| Formula | Space group | Case | Theory | Remark | Result |
|---|---|---|---|---|---|
| surface reaction HCHO_ads → HCO_ads + H_ads on Ir(111) with 7.8 × 10¹⁴ cm⁻² of preadsorbed CO | - | 1.03 nm² cell | harmonic transition-state theory on RPBE//rev-vdW-DF2 | the layer rearranges into a higher form than its reference, and a lower one may exist; the saddle is mainly another motion than the bond's breaking; the reactant is unbound in this method, so this means little | log10 of the forward rate constant in s⁻¹ at 200 °C 10.7; log10 of the forward rate constant in s⁻¹ at 300 °C 11.1; log10 of the forward rate constant in s⁻¹ at 400 °C 11.3 |
| ZnO (wurtzite), Na content 16.7% and Y content 16.7% of cation sites | - | stress-free, one quasi-random Zn32Na8Y8O48 cell, single domain | HSE06 | not checked against measurements; functionals disagree widely | piezoelectric modulus e33 2.28 C m⁻² |
| monoclinic zirconium(IV) oxide | P2₁/c | magnesium atom occupying a zirconium lattice site, net spin 1 μB at charge +1 and 0 μB at charge 0 | HISS | the same atoms are lower as another defect | ΔQ (+1/0) 2.51 amu^½ Å; largest atom displacement on changing charge state, +1/0 0.22 Å |
| reaction Ru(MeCp)2* + O* → Ru(MeCp)* + cyclo[C(CH3)(O)CHCHCHCH]* on Ru(0001) precovered with 7.5 O per nm² | - | 1.59 nm² cell | optB88-vdW//rev-vdW-DF2 | the same calculation in rev-vdW-DF2 missed its lab check on clean surfaces' barriers; only an estimate, as no saddle converged | activation energy relative to the separately adsorbed reactants 2.15 eV |
| the gas-phase protolysis PtHF5 + H2 → PtH2F4 + HF | - | - | ωB97M-V//ωB97X-D3(BJ) | this method missed its lab check on activation energies; DFT didn't confirm the whole path; a species has a lower, rearranged form; strong spin-orbit coupling is left out | enthalpy change from the isolated reactants to the transition state of step 2 of 2 on the S = 1 surface at 298 K -131.9 kJ mol⁻¹ |
| gas-phase dissociative ionization e⁻ + ScEt2(NH2) → ScEt2⁺ (rearranged) + NH2 + 2 e⁻ | - | - | CCSD(T)//ωB97X-D3(BJ) | not checked against measurements | thermochemical onset at 0 K 9.85 eV |
| tetragonal zirconium(IV) silicate | I4₁/amd | oxygen monovacancy paired with a silicon monovacancy, charge -1, spin 1/2, about C1 symmetry, nucleus: Si with 4 O at 1.62 to 1.63 Å, 3.74 Å from the atom with the most spin | HSE06 | this charge is never the stable one; the isotropic part lacks core polarization | isotropic ²⁹Si hyperfine parameter A_iso -24.5 MHz; b(²⁹Si) (A∥ = a + 2b) -2.76 MHz |
| GaAl7N8 | Cm | interstitial Mn, an ordered alloy | HSE06 | - | nearest-neighbour Mn–N distance, charge state +4 1.82 Å; nearest-neighbour Mn–N distance, charge state +3 1.97 Å; nearest-neighbour Mn–N distance, charge state +2 2.00 Å; nearest-neighbour Mn–N distance, charge state +1 2.12 Å; nearest-neighbour Mn–N distance, charge state 0 1.88 Å; nearest-neighbour Mn–N distance, charge state -1 1.88 Å |
| orthorhombic dinickel silicide | Pnma | potassium atom occupying a nickel lattice site, the lowest of the inequivalent sites, rich limits set by the pure elements or spontaneous vacancies, ignoring other compounds | r²SCAN | not checked against measurements | solution energy of K under Ni-rich conditions, relative to bulk K 6.48 eV; solution energy of K under Si-rich conditions, relative to bulk K 5.69 eV |
| fluorinated m-ZrO₂(1̄11), F areal density 18.0 × 10¹⁴ cm⁻² | - | reaction ZrCl3* + F* → Zr vacancy + ZrFCl3(g) at a top Zr atom (originally bonded to 6 F; already out on the surface, 6.4 Å from its lattice site), in a rebuilt form of the surface, 1.33 nm² cell | HSE06-D3(BJ)//r2SCAN+rVV10 | not checked against measurements; the surface has many rebuilt forms, and lower ones may exist; the surface is metastable, as it has a lower form | desorption energy of the etching product 2.43 eV |
| zinc blende AlN co-doped with 8.33% Be and 8.33% Sn on the cation sites | - | stress-free, one quasi-random Al40Be4Sn4N48 cell | r2SCAN+rVV10 | not checked against measurements | a 4.383 Å |
| amorphous HfAl2O5 | - | reaction Al-O + H2 → Al-H + H-O of one molecule with one Al-O bond, at one 1.79 Å bond picked as typical, with the attacked Al bonded to 4 O, and the leaving O to 2 Al and 2 Hf at angles of 107°, 109° and 110° to the bond, with the molecule beside it, before it reacts | r2SCAN+rVV10 | a learned potential made the glass; other bonds change too | net atomic charge on the attacked Al (Bader) 2.49 e; net Bader charge on the departing O -1.56 e; Bader charge of the molecule's attacking hydrogen -0.18 e; q_Bader(transferred H) 0.12 e |
| bare 4H-SiC(112̄0) with adsorbed O₃ | - | coverage 0.93 per nm², intact | r2SCAN+rVV10 | this method missed its lab check; at best metastable, as a reacted form is lower in r2SCAN+rVV10 | adsorption energy E_ads (negative = exothermic) -4.51 eV |
| amorphous Ga-Zn oxide (Ga:Zn = 1:5) | - | Zn atom (bonded to 3 O; to 4 O without the defect; 2.61 Å from the defect) at an O vacancy holding one H (charge +1; as H on metal; the missing O was bonded to 2 Ga and 1 Zn; nearest metals Ga at 1.9 Å, Ga at 2.0 Å, Zn at 2.6 Å, Zn at 3.0 Å and Zn at 3.4 Å) | LAK on r2SCAN geometries | such values missed their lab check; a learned potential made the glass | zinc-67 quadrupolar coupling C_Q 49.0 MHz |
| clean (111) surface of rhodium | - | band of the umbrella of CH3 bonded to N (2 modes per cell) at the reacting site before the step NMe2* + H* → HNMe2 (earlier: HNMe2 dissociates at a bond to H), 1.0 nm² cell | r2SCAN+rVV10 | not checked against measurements | out-of-plane IR intensity per cell 1.9 km/mol |
| Ga-Zn-O in the amorphous phase (Ga:Zn at. ratio 5:1) | - | O atom (bonded to 3 Ga; 3.38 Å from the defect) at an O vacancy (charge +2; the missing O was bonded to 3 Ga; nearest metals Ga at 1.9 Å, Ga at 2.8 Å, Ga at 2.9 Å, Ga at 3.1 Å and Ga at 3.6 Å) | LAK on r2SCAN geometries | such values missed their lab check; a learned potential made the glass; includes a lasting rearrangement of the glass | ¹⁷O quadrupolar coupling constant C_Q 5.26 MHz |
| the gas-phase abstraction Nb(CH3)3Cl2 + CH3 → Nb(CH2)(CH3)2Cl2 + CH4 | - | - | PBE0-D3(BJ)//ωB97X-D3(BJ) | the same calculation in ωB97M-V missed its lab check on activation energies | doublet TS enthalpy relative to isolated reactants (T = 298 K) 17.1 kJ mol⁻¹ |
| aluminium nitride | - | boron atom occupying an aluminum lattice site paired with a nitrogen interstitial, charge +2, spin 1/2, about Cs symmetry, nucleus: Al with 4 N at 1.85 to 2.09 Å, 2.98 Å from the atom with the most spin, mean of 2 alike | PBEsol on HSE06 geometries | the isotropic part lacks core polarization | ²⁷Al Fermi contact coupling A_iso 33.6 MHz; ²⁷Al anisotropic hyperfine constant b (A∥ = a + 2b) 4.51 MHz |
| β-Si₃N₄(0001) functionalized with NH₂ at 6.0/nm² and NH at 6.0/nm² | - | band of the antisymmetric C-H stretch of CH3 bonded to O (4 modes per cell) at the reacting site after the step N-H* + Si(nPr)(OMe)3 → N-Si(nPr)(OMe)2* + MeOH, 1.5 nm² cell | PBEsol | not checked against measurements; the product may have lower forms; rough, from few k-points | sum of the two in-plane components of the infrared intensity per cell 100 km/mol |
| a bilayer of PtSSe (Se-Pt-S from the bottom) on HfS2 in AbC BcA stacking | - | sites lettered from the bottom, anions in capitals, strained to a common lattice | HSE06-D3(BJ) on r2SCAN+rVV10 geometries | not checked against measurements; sensitive to the layer spacing, which this method didn't relax | relative stacking energy (AbC AbC taken as zero) 24.03 meV per unit cell |
| elemental silicon | - | substitutional aluminum paired with substitutional gallium, net spin 1 μB at charge -1 and 0 μB at charge -2 | DD-r2SCAN + one-dimensional multiphonon theory with HSE06 coupling | the pair isn't bound at some charges; such values missed their lab check badly, and real capture can be far faster | electron capture cross section by direct multiphonon emission at 300 K for the defect in charge state -1 9.9e-18 cm² |
| AlF₂* dissociation to AlF* + F* on the (110) face of Al-terminated D0₂₃ (ZrAl3-type) ZrAl₃ | - | - | harmonic transition-state theory on rev-vdW-DF2 | this method missed its lab check on barriers | log10 of the forward rate constant in s⁻¹ at 200 °C 7.2; log10 of the forward rate constant in s⁻¹ at 300 °C 8.3; log10 of the forward rate constant in s⁻¹ at 400 °C 9.0; log10 of the backward rate constant in site⁻¹ s⁻¹ at 300 °C and unit coverages 10.8 |
| GaN (wurtzite), Ca content 4.17% and Ge content 4.17% of cation sites | - | stress-free, one quasi-random Ga44Ca2Ge2N48 cell | LDA | the same calculation in r2SCAN+rVV10 missed its lab check | ion-clamped dielectric constant perpendicular to c 5.73; out-of-plane optical dielectric constant (parallel to c) 5.88 |
| amorphous Y2O3 | - | one He atom | transition-state theory on PBE0-D3(BJ) on r2SCAN+rVV10 geometries | not checked against measurements; a learned potential made the glass; uncertain by an order of magnitude or more; a real film may be far more permeable; in some cells counted from a lower form of the glass | common logarithm of the infinite-dilution permeability in mol m⁻¹ s⁻¹ Pa⁻¹ at T = 25 °C (median of 5 supercells) -37.7; common logarithm of the infinite-dilution permeability in mol m⁻¹ s⁻¹ Pa⁻¹ at T = 200 °C (median of 5 supercells) -28.8; common logarithm of the infinite-dilution permeability in mol m⁻¹ s⁻¹ Pa⁻¹ at T = 400 °C (median of 5 supercells) -24.3 |